## NiS4Ti2 (space group C2/m, No. 12), (103) facet
DFT-r2SCAN results
surface energy: 0.5 J/m2

## AgO6V2 (space group Pbcn, No. 60)
r2SCAN+U results
largest atomic moment: 0.43 μB
magnetisation: 0.00 T
lead of parallel spins over the best other order: -9 meV per magnetic atom

## Ac2MgGeO6 (space group Cmc21), interstitial Ru
r2SCAN, against HSE06's band edges results
defect's donor level, below the conduction-band bottom: 1.86 eV
defect's deepest level, from the nearer band edge: 2.28 eV

## Al13Ca3Gd9N4O44Si7 (space group C2, No. 5)
DFT-r2SCAN results
remark: the magnetic order is undecided
largest atomic moment: 6.87 μB

## LiTcO4 (space group P-1)
DFT-HSE06 results
calculated band gap: 4.8 eV

## MoNS34W18 (space group P3m1, No. 156)
r2SCAN+rVV10 results
shear modulus: 42 GPa
Young's modulus: 102 GPa

## NaDyO2 (space group R-3m)
r2SCAN+rVV10 results
density-of-states mass of the electrons: 0.85 mₑ
density-of-states mass of the holes: 9.49 mₑ
electrons' least distance to the next band, among the states near their edge: 1.90 eV
electron mass in the lightest direction: 0.59 mₑ
electron mass in the heaviest direction: 0.74 mₑ
distance from the electrons' edge to the other spin's: 0.00 eV

## Ca6Ga18InLa5O6S36 (space group P1, No. 1)
DFT-HSE06 results
energy of formation: -1.5 eV/atom

## beta-cadmium diphosphide, (001) facet
r2SCAN+rVV10 results
semilocal ionisation energy: 4.82 eV
semilocal electron affinity: 3.21 eV

## BeO4Y2 (space group Pnma, No. 62), start: r²SCAN
GW (G₀W₀@r2SCAN) results
calculated band gap: 6.5 eV

## Ca2GaZn (space group Fm-3m, No. 225)
DFT-r2SCAN results
net moment: 0.0 μB/atom

## Al2Ca3O12Te2 (space group I4_1/acd, No. 142), (001) facet
DFT-r2SCAN results
surface energy: 1.3 J/m2